Simulation summary

Within DFT-r2SCAN, Cu3O6V in Cmc21 is found to have a magnetic moment of 0.00 μB/atom. Holes in Sr2ZnN2 in I4/mmm was studied in r2SCAN with spin–orbit coupling (remark: The undoped crystal's own electrons and holes change the coefficient by 10 μV/K or more up to 10¹⁸ per cm³ at 900 K, and the second set's often at heavier doping and lower temperature too. Those values hang on the gap, and on giving electrons and holes the same relaxation time. r2SCAN usually makes a gap too narrow. HSE06 gives these bands a gap of 1.64 eV), where its highest power factor over relaxation time (300 K) equals 15 ×10¹⁰ W/(m K² s), its highest power factor over relaxation time (600 K) equals 33 ×10¹⁰ W/(m K² s) and its highest power factor over relaxation time (900 K) equals 50 ×10¹⁰ W/(m K² s).